Calculated properties

We ran DFT-r2SCAN on an O atom (bonded to 2 In and 1 Ga; 2.92 Å from the defect) at interstitial H (charge -1; as a hydroxyl; nearest metals Zn at 2.3 Å, Ga at 2.5 Å, In at 2.5 Å, Zn at 2.7 Å and Ga at 2.8 Å) in amorphous indium gallium zinc oxide with an atomic ratio of In:Ga:Zn = 4:1:1 (remark: such values missed their lab check; a learned potential made the glass; it may ionize in a larger cell; metals trap two of the electrons, and in HSE06 such forms are almost never as stable as charge +1) and found that its C_Q (e²qQ/h) of ¹⁷O is 4.63 MHz and its EFG asymmetry parameter η is 0.57.
When an O atom (bonded to 1 In, 2 Ga and 1 Zn; 3.11 Å from the defect) at interstitial H (charge -1; as H on metal; nearest metals Zn at 1.7 Å, Zn at 1.9 Å, Zn at 2.1 Å, Ga at 2.7 Å and Zn at 2.7 Å) in low-density amorphous InGaZnO4 (5.53 g/cm³) is calculated with LAK on r2SCAN geometries (remark: such values missed their lab check; a learned potential made the glass; usually not the lowest form at this charge), the C_Q (e²qQ/h) of ¹⁷O is -1.88 MHz.
We ran HSE06 on r2SCAN geometries on an O atom (bonded to 1 In, 1 Ga and 2 Zn; 3.04 Å from the defect) at an O vacancy (charge +2; the missing O was bonded to 1 In and 2 Ga; nearest metals In at 2.2 Å, Ga at 3.0 Å, Ga at 3.0 Å, Zn at 3.1 Å and Ga at 3.4 Å) in amorphous indium gallium zinc oxide with an atomic ratio of In:Ga:Zn = 1:1:2 (remark: such values missed their lab check; a learned potential made the glass) and found that its C_Q (e²qQ/h) of ¹⁷O is 3.62 MHz.
When an O atom (bonded to 2 In and 2 Zn; 3.14 Å from the defect) at an O vacancy holding one H (charge +1; as H on metal; the missing O was bonded to 3 In and 1 Zn; nearest metals In at 1.9 Å, Zn at 2.0 Å, In at 2.5 Å, In at 3.1 Å and Zn at 3.5 Å) in amorphous indium gallium zinc oxide with an atomic ratio of In:Ga:Zn = 4:2:3 is calculated with DFT-r2SCAN (remark: such values missed their lab check; a learned potential made the glass), the C_Q (e²qQ/h) of ¹⁷O is 2.80 MHz and the EFG asymmetry parameter η is 0.31.